Simulation summary

Ta₂Al₃ (space group C2/m, no. 12)
functional: DFT (PBEsol)
resistivity at 300 K: 27.7 μΩ cm

Na3LiSe2 (space group P-4m2)
functional: rSCAN
remark: doubtful: it includes the strain energy of another functional's geometry
formation energy: -1.25 eV/atom

carborundum (space group Imm2, no. 44)
functional: HSE06 hybrid DFT
calculated band gap: 1.27 eV
measured: SiC (3C): band gap = 2.3 eV (indirect; same value listed for 0 K and room temperature)

MnP-type WP (space group Pnma), +2% biaxial strain in the (010) plane, other dimensions held
functional: r2SCAN meta-GGA
mean distance to the nearest neighbour: 2.485 Å
shortest distance from P to its first shell of neighbours: 2.485 Å
longest distance from P to its first shell of neighbours: 2.895 Å

HfTa2VC2 (space group Pm)
functional: r2SCAN meta-GGA
mean distance from the Hf site to its 3 nearest neighbours: 2.272 Å

Zr₆Al₂GaC₃ (space group C2/m, no. 12), -3% biaxial strain in the (001) plane, other dimensions held
functional: DFT (PBEsol)
lowest optical phonon at the zone centre (negative if imaginary): 101.1 cm⁻¹

Au3Ag4 (space group Immm), +3.6% uniaxial strain along [010], other dimensions held
functional: r2SCAN meta-GGA
lowest optical phonon at the zone centre (negative if imaginary): 28.66 cm⁻¹

Sr2SeTe (space group R-3m)
functional: PET-OMAD-S (machine-learned potential)
remark: without LO-TO splitting
highest zone-center phonon: 155 cm-1